With r2SCAN+rVV10 with HSE06 band edges, we obtain for a hexagonal MoS2(0001)/hexagonal AlN(11-20) heterostructure, fit 3 a valence band offset ΔE_v (positive if lower in AlN) of 0.841 eV and a conduction band offset ΔE_c (positive if lower in AlN) of -3.36 eV.
With r2SCAN+rVV10 with HSE06 band edges, we obtain for Pm-3m VTc(110) on Fd-3m ZnGa2O4(110) (remark: this method failed a lab check: a barrier's change between two metals on one substrate) an E_c − E_F at the interface of 1.13 eV and an E_F − E_v at the interface of 3.29 eV.
Calculations on cubic LaN(100) on cubic SiC2N4(110) with r2SCAN+rVV10 yield a separation work of 0.305 J m⁻², a smallest cross-interface atomic separation of 2.59 Å and an interface dipole of -2.23 eV.
Calculations on the Re/Si(110) metal-semiconductor junction with DFT (r2SCAN) yield a specific interface energy γ_i of 0.939 J m⁻².
With r2SCAN+rVV10 with HSE06 band edges, we obtain for tetragonal GeO2(100) covered by hexagonal V2AlC(10-10) (remark: this method failed a lab check: a barrier's change between two metals on one substrate) an E_c − E_F at the interface of -0.0632 eV and an E_F − E_v at the interface of 3.81 eV.
With r2SCAN+rVV10 with HSE06 band edges, we obtain for tetragonal Sm2O2Te(101) covered by fcc Al(100), fit 3 (remark: this method failed a lab check: a barrier's change between two metals on one substrate; 4f levels left out) an E_c − E_F at the interface of 1.16 eV and an E_F − E_v at the interface of 0.870 eV.
Calculations on orthorhombic LaYO3(100) on cubic BaSnO3(110) with r2SCAN+rVV10 yield a separation work of 2.80 J m⁻², a smallest cross-interface atomic separation of 2.08 Å and an interface dipole of -0.706 eV.
Calculations on rhombohedral KErTe2(10-11) on olivine-type Ca2GeO4(100) with r2SCAN+rVV10 yield a separation work of 0.618 J m⁻², a smallest cross-interface atomic separation of 2.59 Å and an interface dipole of 0.190 eV.
Calculations on cubic LiBr(100) covered by cubic LuPd(100) with r2SCAN+rVV10 with HSE06 band edges (remark: this method failed a lab check: a barrier's change between two metals on one substrate) yield an E_c − E_F at the interface of 2.55 eV and an E_F − E_v at the interface of 3.58 eV.
Calculations on tetragonal HfO2(100) on cubic GaN(110) with r2SCAN+rVV10 yield a separation work of 1.93 J m⁻², a smallest cross-interface atomic separation of 1.87 Å and an interface dipole of -0.928 eV.
Calculations on the a-Al2O3–Mg3Pt interface with r2SCAN with HSE06 band edges (remark: a learned potential made the glass; doubtful) yield an E_F − E_v at the interface of 4.93 eV.
Calculations on P42/mnm TiO2(100) on P42/mnm MgF2(100), fit 2 with r2SCAN+rVV10 with HSE06 band edges yield a valence band offset ΔE_v (positive if lower in MgF2) of 2.84 eV and a conduction band offset ΔE_c (positive if lower in MgF2) of -3.42 eV.